Calculated properties

compound & space group & system & method & conduction-band effective mass [m_0] & observed \\
\hline
sphalerite-type CdTe & - & uniaxially strained by +3% along [001] & PBEsol & 0.05 & unstrained CdTe (zincblende, F-43m): electron mass 0.096 m_e (298 K) \\
LiZnF$_3$ & Pm$\bar{3}$m & - & PBEsol & 0.50 & - \\